Computed values

zirconium cobalt germanide Zr<sub>4</sub>Co<sub>7</sub>Ge<sub>6</sub> [#229], Sr<sub>Zr</sub> center, 1 of 8 replaced
functional: DFT-PBEsol
remark: doubtful: the average over energy may be far from the value at the Fermi level itself, and can even change the other way
density of electronic states g(E) within roughly 0.4 eV on either side of the Fermi level: 0.514 states/eV per atom